Crystal; Case; Functional; Remark; Trap charge state in equilibrium with EF at Ev of 4H-SiC [e]; Equilibrium defect charge with EF aligned to the bottom of the conduction band of 4H-SiC [e]
a C vacancy with added 2 H near the interface of nitrided SiO2 on the polar faces of 4H-SiC; 3.8 Å into the 4H-SiC from interface 1, the Si face, (0001), of 4H-SiC against nitrided SiO2; HISS; "one site in one model; shallow levels aren't counted"; 2; -2